{"formula": "Mo substituting for Al near the interface of amorphous Al2O3 on single-layer MoS2", "case": "within a-Al2O3, 5.0 Å beyond interface 1, first shell of 4 O", "xc": "r2SCAN+rVV10", "remark": "one site in one model; one charge is only metastable; the glass itself may hold the carrier; includes a wider rearrangement of the stack; not converged with the cell's size; the same calculation in HSE06 missed its lab check", "CTL (+3/+2) referenced to the VBM of single-layer MoS2 [eV]": -0.14}